First-principles data

r2SCAN gives KTaO2(TeO3) (P21/m) a bulk modulus K of 71 GPa.